With DFT-r2SCAN, we obtain for rhombohedral SrTeO₃ (space group R3m, No. 160) a formation energy from the elements of -1.91 eV per atom.